crystal & space group & case & method & remark & result \\
\hline
wurtzite gallium mononitride & P63mc & B–vacancy complex (B(Ga)–V(Ga)), net spin 1 μB at charge +2 and 0 μB at charge +1, in a metastable form at charge +1 & DD-r²SCAN & the same atoms are lower as another defect; the spin is unsure; may be a broken-symmetry spin state; such values missed their lab check & emission width at 0 K (electron capture at charge +2) 0.40 eV \\
Be/Si co-substituted wurtzite AlN with cation-site fractions of 4.17% Be and 4.17% Si & - & stress-free, one quasi-random Al44Be2Si2N48 cell, single domain & r²SCAN+rVV10 & this method missed its lab check & piezoelectric constant d33 4.9 pm/V; piezoelectric constant d31 -2.0 pm/V; piezoelectric constant d15 -2.3 pm/V; piezoelectric constant d33,f of a clamped film (along c) 3.79 pm/V \\
Pca2₁ Hf0.5Zr0.5O2 with 6.25% Si on the cation sites & - & (001) film at -2% biaxial strain, one quasi-random Hf15Zr15Si2O64 cell, lowest unconstrained path found for polarization reversal in 32 formula units & HSE06 on r²SCAN+rVV10 geometries & not checked against measurements; the path passes a structure below both polar states & switching barrier 2.4 meV per formula unit \\
monoclinic HfO2 & P21/c & Ba on Hf's site, net spin 0 μB at charge 0 and 1 μB at charge -1 & DD-r²SCAN & one charge is never the lowest (negative U); such values missed their lab check & vertical emission energy if radiative (electron capture at charge 0) 0.46 eV \\